First-principles data

| Compound | Case | Theory | Remark | Removal energy at the easiest site found, with any ligands taken from the surface [eV] |
|---|---|---|---|---|
| initially clean amorphous HfO2 with 5.0 O atoms per nm² each replaced by 2 Br | removal of one surface atom as HfBr4(g), 1.20 nm² cell | rev-vdW-DF2//r²SCAN+rVV10 | not checked against measurements; a rebuilt layer, which a real surface needn't reach; an upper bound; one patch of a glass that a learned potential made | 0.69 |